crystal, space group, theory, result
hexagonal ZrRh₆Si₄, P-6m2, r2SCAN, states at the Fermi level 0.34 per eV per atom
ZrV6P4, P-6m2, r2SCAN, mean Bader basin volume (Zr) 13.9 Å³; mean Bader basin volume (V) 10.5 Å³; mean Bader basin volume (P) 18.2 Å³
KInP2S7, C2, r2SCAN, elastic constant (C46) 0.3 GPa
ruarsite (RuAsS), P2₁/c, r2SCAN shifted to the HSE06 gap, refractive index at 589 nm (at 27° from a) 4.73; refractive index at 589 nm (along b) 5.19; refractive index at 589 nm (at 48° from c) 5.38
tetragonal WNiRhIr, I-4m2, r2SCAN, nearest neighbours (Ni–Rh) 2.66 Å; nearest neighbours (W–Ir) 2.66 Å; nearest neighbours (W–Rh) 2.66 Å
monoclinic AgFe(SO₄)₂, C2/m, r2SCAN+U, electron mass (normal to the bc plane) 38 m_e
triclinic C₃₀H₂₀Cd₃N₁₄S₁₂, P-1, r2SCAN+rVV10, energy of formation 0.04 eV per atom
trigonal LiBaCu₂P₂, P-3m1, r2SCAN, mean interband ε2 from 800 to 2500 nm 11
Sc2AgAu, P4/mmm, r2SCAN, elastic constant (C11) 164 GPa; elastic constant (C12) 58.9 GPa; elastic constant (C13) 86.6 GPa; elastic constant (C33) 136 GPa; elastic constant (C44) 53.5 GPa; elastic constant (C66) 24.8 GPa
tetragonal TaMn₃Ni₁₂, P4/mmm, r2SCAN, states at Fermi level with spin-orbit coupling 0.55 per eV per atom; cohesive energy with spin-orbit coupling 4.73 eV/atom
orthorhombic Hf₄Ni₃Pt, Pmm2, r2SCAN, nearest neighbours (Ni–Ni) 2.63 Å; nearest neighbours (Hf–Ni) 2.65 Å; nearest neighbours (Hf–Pt) 2.70 Å
tetragonal BaSm₂PdO₅, P4/mbm, r2SCAN, "electrons per atom (filled shells, O 2p) 5.0; band centre from the valence band top (filled shells, O 2p) -2.44 eV"
Ag2Al5, R-3m, r2SCAN, bulk modulus 98 GPa
Dy2Co3Si5, Ibam, r2SCAN, plasma frequency 2.72 eV; rms Fermi velocity 3.03 ×10⁵ m/s; resistivity times mean free path 21.9 ×10⁻¹⁶ Ω m²; lowest plasma frequency 2.40 eV; highest plasma frequency 3.03 eV; resistivity times mean free path along best axis 18.7 ×10⁻¹⁶ Ω m²
orthorhombic TiNiSi, Pnma, r2SCAN, plasma frequency 1.02 eV; rms Fermi velocity 2.28 ×10⁵ m/s; resistivity times mean free path 113 ×10⁻¹⁶ Ω m²; lowest plasma frequency 0.86 eV; highest plasma frequency 1.22 eV; resistivity times mean free path along best axis 81.8 ×10⁻¹⁶ Ω m²
cubic La₂NiRh, Fm-3m, r2SCAN, reflectance (450 nm) 49 %; reflectance (550 nm) 56 %; reflectance (633 nm) 55 %; reflectance (650 nm) 56 %